Calculated properties

A (11$\bar{2}$0)-oriented surface of ordered AlP$_{0.4}$As$_{0.6}$ (#160) (8.0 Å thick film) was studied in vdW-DF2, where its IP equals 5.61 eV.